DFT results

Crystal  Space group  Case  Method  Remark  Si-29 contact hyperfine constant [MHz]  Anisotropic part b of the silicon-29 hyperfine interaction (where A∥ = a + 2b) [MHz]
c-Si  -  B_Si-Co_i associate, charge 0, spin 1, about C3v symmetry, nucleus: Si with 1 B at 2.09 Å and 3 Si at 2.39 Å, 4.26 Å from the atom with the most spin  PBEsol on HSE06 geometries  the isotropic part lacks core polarization  3.57  -0.22
α-quartz SiO2  P3221  Al_Si-Cu_i associate, charge +1, spin 1/2, about C1 symmetry, nucleus: Si with 4 O at 1.59 to 1.64 Å, 2.8 Å from the atom with the most spin  HSE06  the isotropic part lacks core polarization  2.81  0.55
4H-SiC  -  O_C-F_i associate, 4H polytype, charge 0, spin 1/2, on the quasi-cubic site of C, about Cs symmetry, nucleus: Si with 3 C at 1.84 to 1.85 Å and 1 F at 1.98 Å, with the most spin  DD-PBE0 on HSE06 geometries  the isotropic part lacks core polarization  -71.0  -42.6
beta-Si3N4  -  S_N, charge -2, spin 1/2, on the N site with 3 Si at a mean 1.74 Å, about C1 symmetry, nucleus: Si with 3 N at 1.80 to 1.87 Å, 1 S at 2.22 Å and 1 Si at 2.44 Å, 2.87 Å from the atom with the most spin  DD-PBE0 on HSE06 geometries  this charge is never the stable one; the isotropic part lacks core polarization  -72.3  -10.0
zinc-blende Si0.5Ge0.5  -  C_Si-V_Si associate, an ordered alloy, charge -1, spin 1/2, about Cs symmetry, nucleus: Si with 4 Ge at 2.39 to 2.45 Å, 2.42 Å from the atom with the most spin, mean of 2 alike  PBEsol on HSE06 geometries  the ground state is unsure; may be spin-contaminated; the isotropic part lacks core polarization  -6.56  -1.58
sinoite (Si2N2O)  -  B_Si, charge +1, spin 1, about C1 symmetry, nucleus: Si with 1 O at 1.61 Å and 3 N at 1.70 to 1.82 Å, 3.4 Å from the atom with the most spin, mean of 2 alike  HSE06  the isotropic part lacks core polarization  13.4  -0.26